DFT results

ordered Sr₀.₅Ca₀.₅B₂C₂ (space group I422) was studied in PBEsol, where its formation energy per atom equals -0.3 eV atom⁻¹.
Within SCAN, Pd₉Al₂Sn (space group P3̄m1) (remark: doubtful: it includes the strain energy of another functional's geometry) is found to have a formation energy per atom of -0.6 eV atom⁻¹.